Calculated properties

Formula, Space group, Case, Method, Result
CsZr12Si12Te8Se4I, "Cmmm, orthorhombic", -, r2SCAN+rVV10, shear modulus 38 GPa; Young's modulus 92 GPa
Mo2FeAl3, "R-3m, rhombohedral", -, r2SCAN meta-GGA, root-mean-square Fermi velocity 3.60 10⁵ m/s; plasma frequency along a 3.87 eV; plasma frequency along b 3.87 eV; plasma frequency along c 3.27 eV
UAu2Al2, "P4/nmm, tetragonal", -, r2SCAN meta-GGA, magnetic moment 0.00 μB/atom
Co2Ir, "P-3m1, trigonal", -, r2SCAN meta-GGA, shear modulus 132 GPa; Young's modulus 334 GPa
Ba3Ge4Se, "I4/mcm, tetragonal", -, r2SCAN+rVV10, formation energy -1.10 eV/atom
OsIr, "P4/mmm, tetragonal", -, r2SCAN meta-GGA, calculated band gap 0.00 eV
Sc2SiAs, Cmcm, (111) surface, r2SCAN meta-GGA, work function 4.04 eV
Ga4V7O16, "R-3m, rhombohedral", -, r2SCAN meta-GGA, density 4.55 g/cm³; energy above competing phases 51 meV/atom; cohesive energy 5.70 eV/atom; states at Fermi level 0.33 per eV per atom